Computed values

Crystal, Symmetry, Functional, Calculated electronic band gap [eV]
MgRh2W, "P4/mmm, tetragonal", DFT-LDA, 0.00